Simulation summary

PtAu₈ (space group I4/mmm) by DFT (r2SCAN) → bulk modulus B 166 GPa
Ta₂MoRh (space group Fm3̄m) by DFT (r2SCAN) → bulk modulus B 250 GPa
K₄CuV₅O₁₅Cl (space group P4) by DFT (r2SCAN) → bulk modulus B 42 GPa
α-CsHF₂ (space group I4/mcm) by DFT (r2SCAN) → bulk modulus B 23 GPa
La2IrPtC (space group P4/mmm) by DFT (r2SCAN) → bulk modulus B 116 GPa
LaIrSb2 (space group Cmmm) by r²SCAN+rVV10 → bulk modulus B 96 GPa
Ta₅Rh (space group Cmmm) by DFT (r2SCAN) → bulk modulus B 221 GPa
La₃ZnAlS₇ (space group P6₃) by DFT (r2SCAN) → bulk modulus B 59 GPa
Mg₃AlB₈ (space group P6/mmm) by DFT (r2SCAN) → bulk modulus B 165 GPa
Ba₈AuO₂ (space group C2/m) by r²SCAN+rVV10 → bulk modulus B 10 GPa
CaAu₄Bi (space group F4̄3m) by DFT (r2SCAN) → bulk modulus B 101 GPa
Cs₂AgHgCl₆ (space group I4/mmm) by r²SCAN+rVV10 → bulk modulus B 22 GPa
CrSiF₆·4H₂O (space group P2₁/c) by r²SCAN+U+rVV10 → bulk modulus B 29 GPa
BaCaAu₂Sn₂ (space group P3̄m1) by DFT (r2SCAN) → bulk modulus B 55 GPa
C7H11NO4 (space group P21) by r²SCAN+rVV10 → bulk modulus B 20 GPa
Pd2Ag (space group C2/m) by DFT (r2SCAN) → bulk modulus B 152 GPa
Ti₅Co₄Al (space group P4/mmm) by DFT (r2SCAN) → bulk modulus B 150 GPa
BiSb3Te3 (space group R-3m) by r²SCAN+rVV10 → bulk modulus B 34 GPa
YMg₂Al₉ (space group R3̄m) by DFT (r2SCAN) → bulk modulus B 76 GPa
Ti₅AlSb₂ (space group I4/mcm) by DFT (r2SCAN) → bulk modulus B 125 GPa
Zr₃Co₂RuGa₃ (space group P6̄2m) by DFT (r2SCAN) → bulk modulus B 151 GPa
C₇H₆N₄Zn (space group C2/c) by r²SCAN+rVV10 → bulk modulus B 19 GPa
Sn₃PSe₂ (space group I4/mmm) by r²SCAN+rVV10 → bulk modulus B 57 GPa
La₃Ga₃Al₈ (space group Immm) by DFT (r2SCAN) → bulk modulus B 69 GPa
Er₂MgGe₂ (space group P4/mbm) by DFT (r2SCAN) → bulk modulus B 82 GPa
HfTiNbZn (space group P4mm) by DFT (r2SCAN) → bulk modulus B 110 GPa
Ba3SrZn2W2O12 (space group R3m) by DFT (r2SCAN) → bulk modulus B 145 GPa
Hf₄FeNi (space group I422) by DFT (r2SCAN) → bulk modulus B 126 GPa
SrNiZn (space group P6̄m2) by DFT (r2SCAN) → bulk modulus B 54 GPa
TiCrGeC (space group P3̄m1) by DFT (r2SCAN) → bulk modulus B 159 GPa
Mo₂NiPt (space group Pmmn) by DFT (r2SCAN) → bulk modulus B 277 GPa
YNiIn₂ (space group Cmcm) by DFT (r2SCAN) → bulk modulus B 89 GPa